Calculated properties

[PBEsol] CoNi3 (P-6m2) (remark: doubtful: the average over energy may be far from the value at the Fermi level itself, and can even change the other way): mean density of states in a window of roughly ±0.2 eV centred on EF = 1.400 states/eV per atom
[LDA] ordered InSe0.5S0.5 (P-6m2): computed lowest direct bandgap = 0.457 eV
[HSE06] ordered Sr0.25Ca0.75Cu (P3m1), +2% strain along [1-100], no Poisson relaxation: mean density of states in a window of roughly ±0.2 eV centred on EF = 0.436 states/eV per atom
[r2SCAN] Mn3NiAl4 (Pmmm): mean density of states in a window of roughly ±0.4 eV centred on EF = 0.438 states/eV per atom, spin polarisation in the vicinity of the Fermi level = -22.29 %, largest single-site spin moment (m_max) = 3.240 Bohr magnetons
[PET-MAD-S 1.6 (machine-learned potential)] M'-LuTaO4 (P2/c), +2% biaxial strain in the (100) plane, other dimensions held: strain energy Es = 8.576 meV/atom, ⟨σ∥⟩ (tension positive) = 5.372 GPa
[r2SCAN] SrLi2Pd (Cmcm): volume = 23.6 Å^3/atom
[r2SCAN] W3MoO12 (Cm): lattice parameter a = 10.72 Å, unit cell dimension b = 10.74 Å, unit-cell edge length c = 3.903 Å, D_calc = 6.203 g cm⁻³, avg. NN distance rNN = 1.786 Å, lattice angle β of the conventional cell = 90.03 degrees
[LDA] HfZrCoSi2 (C2/m): computed band gap = 0.00 eV
[PBEsol] BaZnCd6 (P4/mmm), (110) in-plane biaxial strain of +2%, no out-of-plane cell relaxation: mean density of states in a window of roughly ±0.2 eV centred on EF = 0.482 states/eV per atom, strain energy Es = 6.328 meV/atom, ⟨σ∥⟩ (tension positive) = 1.908 GPa
[SevenNet-0+D3(BJ) (machine-learned potential)] ordered GaTe0.5Se0.5 (P3m1): incompressibility = 28 GPa
[r2SCAN] InAl3STe5 (Cm), at 4.5 GPa: mh* (harmonic average over directions) = 0.762 m0
[mTASK] Mg2WO5 (Cmcm): computed lowest direct bandgap = 3.603 eV